First-principles data

- Cu2O3 in R-3c: Boltzmann equation in r2SCAN+U (remark: without scattering by spins) κ<sub>lat</sub> anisotropy (most conductive over least conductive direction) at room temperature calculated with r2SCAN+U 1.2, smallest eigenvalue of the κ<sub>lat</sub> tensor (r2SCAN+U, T = 300 K) 30.66 W m-1 K-1, average lattice thermal conductivity at room temperature from the Boltzmann transport equation with r2SCAN+U 32.20 W m-1 K-1
- Ca<sub>5</sub>Co<sub>2</sub>Sc<sub>2</sub>O<sub>12</sub> in C2: Boltzmann equation in r2SCAN+U (remark: without scattering by spins) κ<sub>lat</sub> anisotropy (most conductive over least conductive direction) at room temperature calculated with r2SCAN+U 2.3, smallest eigenvalue of the κ<sub>lat</sub> tensor (r2SCAN+U, T = 300 K) 3.62 W m-1 K-1, average lattice thermal conductivity at room temperature from the Boltzmann transport equation with r2SCAN+U 5.25 W m-1 K-1
- NaAgCu<sub>2</sub>O<sub>4</sub> in P-1: Boltzmann equation in r2SCAN+U (remark: without scattering by spins) κ<sub>lat</sub> anisotropy (most conductive over least conductive direction) at room temperature calculated with r2SCAN+U 3.1, smallest eigenvalue of the κ<sub>lat</sub> tensor (r2SCAN+U, T = 300 K) 6.76 W m-1 K-1, average lattice thermal conductivity at room temperature from the Boltzmann transport equation with r2SCAN+U 12.62 W m-1 K-1
- WOF<sub>3</sub> in P2<sub>1</sub>2<sub>1</sub>2<sub>1</sub>: Boltzmann equation in r2SCAN+U (remark: without scattering by spins) κ<sub>lat</sub> anisotropy (most conductive over least conductive direction) at room temperature calculated with r2SCAN+U 1.5, smallest eigenvalue of the κ<sub>lat</sub> tensor (r2SCAN+U, T = 300 K) 1.87 W m-1 K-1, average lattice thermal conductivity at room temperature from the Boltzmann transport equation with r2SCAN+U 2.41 W m-1 K-1